Calculated properties

| Compound | Space group | Case | Functional | Remark | ΔE$_{f}$ [eV] |
|---|---|---|---|---|---|
| Ta$_{3}$MoS$_{7}$Se | R3m | neutral Se-on-Ta antisite defect (site 3 of 3), 36-atom cell, μ$_{i}$ = μ$_{i}$(pure element) | HSE06+D3(BJ) | doubtful: it includes the strain energy of another functional's geometry | 4.66 |
| Li$_{2}$AuGe | F-43m | neutral Li-on-Au antisite defect, 32-atom cell, μ$_{i}$ = μ$_{i}$(pure element) | PET-OMat-S (machine-learned potential) | - | 0.64 |